With r2SCAN, we obtain for the (010) surface plane of TcTa₇TiCu₇N₁₆ (space group C2/m, no. 12) a surface energy of 1.2 J/m2.
With r2SCAN+rVV10, we obtain for the (201̄) surface plane of V₇Te₁₀ (space group C2/m, no. 12) a surface energy of 0.4 J/m2.
Calculations on the (10-10) surface of ScTaFe4 (space group P-6m2) with r2SCAN yield a surface energy of 2.4 J/m2.
With r2SCAN, we obtain for the (0001) surface plane of SnTi₉S₁₆ (space group P3̄m1, no. 164) a surface energy of 0.1 J/m2.
With r2SCAN+rVV10, we obtain for the (101̄1) surface plane of SnGaNaP₂ (space group R3m, no. 160) (remark: may be polar) a surface energy of 0.8 J/m2.
With r2SCAN, we obtain for the (100) surface plane of Fe₆MnSi (space group Pm3̄, no. 200) a surface energy of 2.1 J/m2.
Calculations on the (100) surface plane of CoFeZr (space group Imma, no. 74) with r2SCAN yield a surface energy of 2.5 J/m2.
Calculations on the (011̄8) surface plane of Al₂La₂Si₂As (space group R3̄m, no. 166) with r2SCAN+rVV10 yield a surface energy of 1.0 J/m2.
With r2SCAN, we obtain for the (210) surface plane of ZnZrSi (space group Pnma, no. 62) a surface energy of 1.5 J/m2.
With r2SCAN, we obtain for the (132) surface of Cd2ZnO3 (space group Imm2) a surface energy of 0.9 J/m2.
With r2SCAN, we obtain for the (221) surface of Pt2Ga3Ge (space group Pn-3m) a surface energy of 1.0 J/m2.
With r2SCAN, we obtain for the (010) surface plane of Ag₃LaCa (space group Cmcm, no. 63) a surface energy of 0.6 J/m2.
With r2SCAN, we obtain for the (0001) surface plane of IrS₂ (space group P3̄m1, no. 164) a surface energy of 0.1 J/m2.
With r2SCAN, we obtain for the (112) surface plane of Cd₃Cs₂S₄ (space group Ibam, no. 72) a surface energy of 0.4 J/m2.
Calculations on the (112) surface plane of TaIn₂La₃Sr₂O₁₂ (space group P1̄, no. 2) with r2SCAN yield a surface energy of 1.1 J/m2.
Calculations on the (001) surface plane of HfZn₄Y₂O₄S₅ (space group P4̄m2, no. 115) with r2SCAN (remark: may be polar) yield a surface energy of 2.6 J/m2.
With r2SCAN, we obtain for the (112) surface plane of Y₂Ca₉O₁₂ (space group C2/m, no. 12) a surface energy of 0.8 J/m2.
Calculations on the (310) surface plane of Ni₅Sc₃B₂ (space group P4/mbm, no. 127) with r2SCAN yield a surface energy of 2.0 J/m2.
Calculations on the (311̄) surface plane of GaV₈C₄ (space group C2/m, no. 12) with r2SCAN+rVV10 yield a surface energy of 2.8 J/m2.
Calculations on the (100) surface of HgZn2GaAsSe3 (space group Pmm2) with r2SCAN+rVV10 yield a surface energy of 0.6 J/m2.
With r2SCAN+rVV10, we obtain for the (0001) surface plane of Rh₆Pt₃Se₁₆ (space group P3m1, no. 156) a surface energy of 0.3 J/m2.
Calculations on the (111) surface plane of Ba₂P₇Br (space group P2₁/m, no. 11) with r2SCAN yield a surface energy of 0.3 J/m2.
With r2SCAN, we obtain for the (114) surface of CaWO4 (space group I41/a) a surface energy of 0.7 J/m2.
With r2SCAN, we obtain for the (010) surface of Ti6InGa (space group Cmmm) a surface energy of 1.8 J/m2.